DFT results

At the SCAN level, monoclinic calcium copper oxide (CaCuO₂) (P2₁/m, monoclinic) (pressure: 2 GPa) shows a density of states within about 0.2 eV of the Fermi level of 0.227 states/eV per atom. At the vdW-DF-cx level, hexagonal scandium aluminum boride (ScAl₂B₆) (P6/mmm, hexagonal) shows a density of states within about 0.2 eV of the Fermi level of 0.180 states/eV per atom. According to r2SCAN, tetragonal CaLiGa₃ intermetallic (I4̄m2, tetragonal) (lattice parameters set to CaZnGa₃ values) has a density of states within about 0.2 eV of the Fermi level of 0.323 states/eV per atom, a shear modulus (Hill average) of 38.95 GPa, a Young's modulus (Hill average) of 94.99 GPa, an elastic constant C11 of 110.7 GPa, an elastic constant C12 of 17.50 GPa and an elastic constant C13 of 36.14 GPa. According to PBEsol+SOC, tetragonal NiCo₆Al intermetallic (P4/mmm, tetragonal) has a density of states within about 0.2 eV of the Fermi level of 1.428 states/eV per atom, a largest spin moment on one atom of 1.694 μB and a largest orbital moment on one atom, in size of 0.079 μB.